Crystal & Space group & System & Functional & Remark & Result \\
\hline
2H-MoTe2 & P63/mmc & Rh on Mo's site & HSE & - & zero-phonon line (ZPL) for hole capture at q = -1 0.71 eV \\
rhombohedral bismuth selenide & R-3m & titanium substitutional on bismuth & HSE & this method missed its lab check on levels & zero-phonon line (ZPL) for hole capture at q = 0 0.54 eV; E_rel (h⁺ capture at q = 0) 0.29 eV; mean phonon energy Eph for capture of a hole by the 0 charge state 20 meV; Huang–Rhys factor S (lower bound, hole capture, q = 0) 14.8; classical activation energy for non-radiative capture of a hole by the defect with charge 0 0.05 eV \\
orthorhombic ZnMgO2 & Pmc2_1 & interstitial carbon, alloy with an ordered atomic arrangement & r2SCAN with HSE06 band edges & a lower state may be missing; a charge may not be stable & zero-phonon line (ZPL) for hole capture at q = +1 2.34 eV; E_rel (h⁺ capture at q = +1) 1.43 eV; mean phonon energy Eph for capture of a hole by the +1 charge state 71 meV; classical activation energy for non-radiative capture of a hole by the defect with charge +1 0.15 eV; full width at half maximum of the emission band at room temperature for hole capture at charge +1 0.80 eV \\
cubic Al8SbAs7 & F-43m & copper substitutional on aluminum, ordered alloy, 16e site, first shell of 3 As and 1 Sb atoms, mean neighbour distance 2.49 Å & r2SCAN with HSE06 band edges + a polaron self-interaction correction & this method missed its lab check on levels & zero-phonon line energy E_ZPL for capture of an electron by the defect with charge -1 0.23 eV; Franck–Condon relaxation energy on electron trapping by the -1 charge state 0.11 eV; ⟨ħω⟩ (e⁻ capture, initial q = -1) 37 meV; Huang–Rhys factor (lower bound) for electron capture in the -1 charge state 3.0; classical electron capture barrier for charge state -1 0.03 eV \\
cubic CdMg3Te4 & P-43m & tin substitutional on cadmium, alloy with an ordered atomic arrangement & HSE & - & zero-phonon line energy E_ZPL for capture of an electron by the defect with charge +1 1.51 eV; Franck–Condon relaxation energy on electron trapping by the +1 charge state 0.40 eV; ⟨ħω⟩ (e⁻ capture, initial q = +1) 21 meV; Huang–Rhys factor (lower bound) for electron capture in the +1 charge state 19.0; classical electron capture barrier for charge state +1 0.77 eV; peak emission energy Eem for electron capture at charge +1 (if radiative) 1.11 eV \\
cubic Al3GaP4 & P-43m & palladium substitutional on aluminum, alloy with an ordered atomic arrangement & DD-RSH-CAM & - & zero-phonon line energy E_ZPL for capture of an electron by the defect with charge 0 1.33 eV; Franck–Condon relaxation energy on electron trapping by the 0 charge state 0.21 eV; ⟨ħω⟩ (e⁻ capture, initial q = 0) 36 meV; Huang–Rhys factor (lower bound) for electron capture in the 0 charge state 5.8; classical electron capture barrier for charge state 0 1.51 eV; peak emission energy Eem for electron capture at charge 0 (if radiative) 1.12 eV \\
tetragonal Al2SbAs & P-4m2 & tin substitutional on arsenic, alloy with an ordered atomic arrangement & HSE & not checked against measurements & zero-phonon line energy E_ZPL for capture of an electron by the defect with charge 0 1.01 eV; Franck–Condon relaxation energy on electron trapping by the 0 charge state 0.24 eV; ⟨ħω⟩ (e⁻ capture, initial q = 0) 33 meV; Huang–Rhys factor (lower bound) for electron capture in the 0 charge state 7.4; classical electron capture barrier for charge state 0 0.60 eV; peak emission energy Eem for electron capture at charge 0 (if radiative) 0.77 eV \\
cubic strontium titanate & Pm-3m & vanadium substitutional on strontium & HSE & this method missed its lab check on levels & zero-phonon line (ZPL) for hole capture at q = +1 1.81 eV; E_rel (h⁺ capture at q = +1) 1.26 eV; mean phonon energy Eph for capture of a hole by the +1 charge state 58 meV; classical activation energy for non-radiative capture of a hole by the defect with charge +1 0.06 eV \\
magnesium aluminate spinel & Fd-3m & scandium substitutional on magnesium & HSE & this method missed its lab check on levels & zero-phonon line (ZPL) for hole capture at q = 0 6.81 eV; E_rel (h⁺ capture at q = 0) 1.26 eV; mean phonon energy Eph for capture of a hole by the 0 charge state 89 meV; Huang–Rhys factor S (lower bound, hole capture, q = 0) 14.1; classical activation energy for non-radiative capture of a hole by the defect with charge 0 6.14 eV; luminescence peak if a centre of charge 0 captures a hole radiatively 5.56 eV \\
InAl3P4 & P-43m & Na on Al's site, an ordered alloy & DD-RSH-CAM & - & zero-phonon line energy E_ZPL for capture of an electron by the defect with charge -1 1.42 eV; Franck–Condon relaxation energy on electron trapping by the -1 charge state 0.31 eV; ⟨ħω⟩ (e⁻ capture, initial q = -1) 33 meV; Huang–Rhys factor (lower bound) for electron capture in the -1 charge state 9.3; classical electron capture barrier for charge state -1 0.99 eV; peak emission energy Eem for electron capture at charge -1 (if radiative) 1.11 eV \\
3R-MoS2 & R3m & Mn on Mo's site & HSE & this method missed its lab check on levels & zero-phonon line energy E_ZPL for capture of an electron by the defect with charge 0 0.73 eV; Franck–Condon relaxation energy on electron trapping by the 0 charge state 0.11 eV; ⟨ħω⟩ (e⁻ capture, initial q = 0) 25 meV; Huang–Rhys factor (lower bound) for electron capture in the 0 charge state 4.5; classical electron capture barrier for charge state 0 0.83 eV; peak emission energy Eem for electron capture at charge 0 (if radiative) 0.61 eV \\
cubic Zn4SeS3 & P-43m & interstitial cobalt, alloy with an ordered atomic arrangement & HSE & a lower state may be missing; this method missed its lab check on levels & zero-phonon line energy E_ZPL for capture of an electron by the defect with charge +2 2.37 eV; Franck–Condon relaxation energy on electron trapping by the +2 charge state 0.72 eV; peak emission energy Eem for electron capture at charge +2 (if radiative) 1.65 eV; free-to-bound emission linewidth at room temperature (electron capture in charge state +2) 0.47 eV \\
monoclinic Al3YN4 & Cm & silver substitutional on aluminum, alloy with ordered site occupancy, 2a crystallographic site with 4 adjacent nitrogen atoms, 1.96 Å away on average & DD-RSH-CAM & - & zero-phonon line energy E_ZPL for capture of an electron by the defect with charge -1 2.49 eV; Franck–Condon relaxation energy on electron trapping by the -1 charge state 0.57 eV; ⟨ħω⟩ (e⁻ capture, initial q = -1) 69 meV; Huang–Rhys factor (lower bound) for electron capture in the -1 charge state 8.3; classical electron capture barrier for charge state -1 1.62 eV; peak emission energy Eem for electron capture at charge -1 (if radiative) 1.92 eV \\
In3AlAs4 & P-43m & interstitial Pt, an ordered alloy & DD-RSH-CAM & a lower state may be missing; this method missed its lab check on levels & zero-phonon line energy E_ZPL for capture of an electron by the defect with charge +1 0.86 eV; Franck–Condon relaxation energy on electron trapping by the +1 charge state 0.29 eV; ⟨ħω⟩ (e⁻ capture, initial q = +1) 18 meV; Huang–Rhys factor (lower bound) for electron capture in the +1 charge state 16.4; classical electron capture barrier for charge state +1 0.28 eV; peak emission energy Eem for electron capture at charge +1 (if radiative) 0.57 eV \\
orthorhombic silicon carbodiimide nitride (Si2CN4) & Aea2 & iron substitutional on silicon & DD-RSH-CAM & this method missed its lab check on levels & zero-phonon line (ZPL) for hole capture at q = -2 5.06 eV; E_rel (h⁺ capture at q = -2) 0.88 eV; mean phonon energy Eph for capture of a hole by the -2 charge state 111 meV; Huang–Rhys factor S (lower bound, hole capture, q = -2) 7.9; classical activation energy for non-radiative capture of a hole by the defect with charge -2 4.97 eV; luminescence peak if a centre of charge -2 captures a hole radiatively 4.18 eV \\
cubic boron nitride (BN) & F-43m & manganese substitutional on boron & HSE & this method missed its lab check on levels & zero-phonon line energy E_ZPL for capture of an electron by the defect with charge 0 2.91 eV; Franck–Condon relaxation energy on electron trapping by the 0 charge state 0.61 eV; ⟨ħω⟩ (e⁻ capture, initial q = 0) 131 meV; Huang–Rhys factor (lower bound) for electron capture in the 0 charge state 4.6; classical electron capture barrier for charge state 0 2.19 eV; peak emission energy Eem for electron capture at charge 0 (if radiative) 2.30 eV \\
triclinic Ge4SeS3 & P-1 & fluorine substitutional on sulfur, atomically ordered alloy, substitution at the 2i Wyckoff site, 3 neighbouring Ge atoms, average site–Ge distance 2.44 Å & r2SCAN+rVV10 with HSE06 band edges & this method missed its lab check on levels & zero-phonon line energy E_ZPL for capture of an electron by the defect with charge 0 0.84 eV; Franck–Condon relaxation energy on electron trapping by the 0 charge state 0.22 eV; ⟨ħω⟩ (e⁻ capture, initial q = 0) 22 meV; Huang–Rhys factor (lower bound) for electron capture in the 0 charge state 9.7; classical electron capture barrier for charge state 0 0.45 eV; free-to-bound emission linewidth at room temperature (electron capture in charge state 0) 0.26 eV \\
tetragonal AlInP2 & P-4m2 & zirconium substitutional on indium & DD-RSH-CAM & a lower state may be missing; this method missed its lab check on levels & zero-phonon line (ZPL) for hole capture at q = 0 1.55 eV; E_rel (h⁺ capture at q = 0) 0.17 eV; mean phonon energy Eph for capture of a hole by the 0 charge state 42 meV; Huang–Rhys factor S (lower bound, hole capture, q = 0) 4.0; classical activation energy for non-radiative capture of a hole by the defect with charge 0 2.85 eV; luminescence peak if a centre of charge 0 captures a hole radiatively 1.38 eV \\
cubic Zn3MgSe4 & P-43m & arsenic substitutional on magnesium, alloy with an ordered atomic arrangement & r2SCAN with HSE06 band edges & - & zero-phonon line (ZPL) for hole capture at q = 0 1.90 eV; E_rel (h⁺ capture at q = 0) 0.95 eV; mean phonon energy Eph for capture of a hole by the 0 charge state 13 meV; Huang–Rhys factor S (lower bound, hole capture, q = 0) 71.2; classical activation energy for non-radiative capture of a hole by the defect with charge 0 0.24 eV; full width at half maximum of the emission band at room temperature for hole capture at charge 0 0.53 eV \\
tellurobismuthite (bismuth telluride) & - & vanadium substitutional on bismuth & r2SCAN+rVV10 with HSE06 band edges & this method missed its lab check on levels & zero-phonon line energy E_ZPL for capture of an electron by the defect with charge 0 0.53 eV; Franck–Condon relaxation energy on electron trapping by the 0 charge state 0.13 eV; ⟨ħω⟩ (e⁻ capture, initial q = 0) 12 meV; Huang–Rhys factor (lower bound) for electron capture in the 0 charge state 10.8; classical electron capture barrier for charge state 0 0.30 eV; free-to-bound emission linewidth at room temperature (electron capture in charge state 0) 0.20 eV \\
ferroelectric LiNbO3 & R3c & Gd on Nb's site & r2SCAN with HSE06 band edges & - & zero-phonon line energy E_ZPL for capture of an electron by the defect with charge +2 3.42 eV \\
triclinic Ge4Se3S & P-1 & rhenium substitutional on germanium, at the 2i position of the ordered alloy, a site surrounded by 1 S and 2 Se atoms at 2.53 Å on average & HSE & - & zero-phonon line energy E_ZPL for capture of an electron by the defect with charge 0 0.82 eV; Franck–Condon relaxation energy on electron trapping by the 0 charge state 0.22 eV; ⟨ħω⟩ (e⁻ capture, initial q = 0) 23 meV; Huang–Rhys factor (lower bound) for electron capture in the 0 charge state 9.5; classical electron capture barrier for charge state 0 0.42 eV; peak emission energy Eem for electron capture at charge 0 (if radiative) 0.60 eV \\
rhombohedral barium titanate & - & interstitial nitrogen & DD-RSH-CAM & a lower state may be missing; a charge may not be stable; this method missed its lab check on levels & zero-phonon line (ZPL) for hole capture at q = +1 2.65 eV; E_rel (h⁺ capture at q = +1) 2.64 eV \\
luzonite-type AlGa3As4 & - & calcium substitutional on aluminum, alloy with an ordered atomic arrangement & HSE & not converged with the cell's size; not checked against measurements & zero-phonon line energy E_ZPL for capture of an electron by the defect with charge 0 1.47 eV; Franck–Condon relaxation energy on electron trapping by the 0 charge state 0.22 eV; ⟨ħω⟩ (e⁻ capture, initial q = 0) 19 meV; Huang–Rhys factor (lower bound) for electron capture in the 0 charge state 11.7; classical electron capture barrier for charge state 0 1.78 eV; peak emission energy Eem for electron capture at charge 0 (if radiative) 1.25 eV \\